Computed values

formula; space group; case; functional; remark; result
Ta3C2; R-3c; (10-11) surface, 6.7 Å film; r2SCAN; -; surface energy 3.42 J/m2
Au3Sn2Ge2; C2/m; -; PBEsol; doubtful: it relaxed to a cell whose proportions differ from the given one's by over 8%; volume 21.1 Å³/atom
Pd4CuNiIn6; I4/mmm; -; LDA; -; density of states within about 0.4 eV of the Fermi level 0.323 states/eV per atom
GaAlTeS; P3m1; -; r2SCAN+D3(BJ); -; "lattice constant a 3.839 Å; lattice constant c 8.156 Å"
Ru2Co2NiAl5; Amm2; -; PBEsol; -; "transverse speed of sound in a polycrystal 4.127 km/s; elastic Debye temperature 592.6 K"
Zr3AgZn2; P4/mmm; -; r2SCAN; -; density of states within about 0.4 eV of the Fermi level 0.809 states/eV per atom
Sc6Ga2N; Fm-3m; -; SOGGA; -; density of states within about 0.2 eV of the Fermi level 0.860 states/eV per atom
YSc4; I4/mmm; (110) surface, 7.0 Å film; r2SCAN; -; calculated band gap 0.00 eV
K3Ta2PbO9; P-3m1; neutral vacancy on the O sublattice (next to 2 Ta), vs. pure elements, 30 atoms/cell; HSE06; doubtful: it includes the strain energy of another functional's geometry; formation energy -1.50 eV
uranium dibismuthide; P4/nmm; (100)-oriented surface, 11.0 Å thin film; LDA; not the ground state; net magnetic moment 0.65 μB/atom
Co2NiCuAl4; Amm2; Ga substitutional on Al (site 1 of 2), 1 out of 16; HISS; -; density of states within about 0.4 eV of the Fermi level 0.204 states/eV per atom
TaRu3; P63/mmc; -; PBEsol+DMFT; -; "largest lasting moment of a d shell in the paramagnet 0.134 μB; largest instantaneous moment of a d shell 1.537 μB; mass enhancement of the quasiparticles 1.164"
MgCdZn2O4; I-4m2; (100)-oriented surface, 4.4 Å thin film; PBEsol; -; calculated smallest direct gap 1.447 eV
ruthenium triiodide; P-31m; 2D sheet, number of layers: 2; rVV10; doubtful; cleavage energy 0.34 J/m2
InHS; P-1; Sb substitutional on S, 1 out of 8; r2SCAN+D4; -; "net spin moment of the cell 1 μB; largest spin moment on one atom 0.236 μB"
MoPtNi2; I4/mmm; (100)-oriented surface, 5.6 Å thin film; mBEEF; -; density of states within about 0.2 eV of the Fermi level 1.012 states/eV per atom
W2MoSe3STe2; Cm; -; HSE06+D3; -; energy of mixing from W2MoS4Te2 and W2MoSe4Te2 in the Cm structure 0.546 meV/atom
InCrO3; R-3; (0001)-oriented surface, 9.4 Å thin film; HISS; -; largest spin moment on one atom 2.626 μB
Nb2AsP; Pc; Ta substituting for Nb (next to 1 As and 5 P), 1 in 16; HSE06; doubtful: it includes the strain energy of another functional's geometry; substitution energy 0.17 eV
SnTeS4; C2/m; 2D sheet, number of layers: 3; HSE06+D3; -; ionization energy 6.19 eV
SrSb2; P21/m; (110)-oriented surface, 6.4 Å thin film; r2SCAN; -; ionization energy 4.28 eV
ZrNi2Si2; P4/nmm; Hf substitutional on Zr, 1 out of 8; r2SCAN; -; density of states within about 0.4 eV of the Fermi level 0.449 states/eV per atom
TaNb2CrN2; P4/nmm; (100)-oriented surface, 6.1 Å thin film; r2SCAN; -; "mean distance to the nearest neighbour 2.055 Å; distance between the film's outermost nuclei 4.843 Å; shortest distance between two atoms 1.948 Å"
SrVO3; P21/m; (010)-oriented surface, 4.0 Å thin film; r2SCAN; -; net magnetic moment 0.20 μB/atom
chromium gallium carbide MAX phase; P63/mmc; Mg substitutional on Ga, 1 out of 8; rMS-RPBEl; -; density of states within about 0.4 eV of the Fermi level 0.739 states/eV per atom
BaBiCuS3; Cmcm; -; PBEsol; -; formation energy -0.98 eV/atom
MoCo8; I4/mmm; (001)-oriented surface, 7.0 Å thin film; rev-vdW-DF2; doubtful; net magnetic moment 1.07 μB/atom
Co3PdNi; R3m; -; PBEsol+DMFT; -; "largest lasting moment of a d shell in the paramagnet 1.109 μB; largest instantaneous moment of a d shell 1.730 μB; mass enhancement of the quasiparticles 2.509"
W4Ge3Si5; Amm2; Al substituting for Si (next to 3 Ge, 2 Si and 5 W), 5% Al; MS2; -; density of states within about 0.4 eV of the Fermi level 0.202 states/eV per atom
ScTiCu4GaAl; P4/mmm; Sn substitutional on Al, 1 out of 4; LDA; -; density of states within about 0.4 eV of the Fermi level 0.328 states/eV per atom
Ga4Al4As7Sb; Cm; -; SCAN+rVV10; -; "calculated widest gap near the Fermi level 0.796 eV; calculated gap between filled and empty levels 0.796 eV"
Hf2RhAu3; P4mm; (110) surface, 9.8 Å film; r2SCAN+SOC; -; density of states within about 0.2 eV of the Fermi level 0.447 states/eV per atom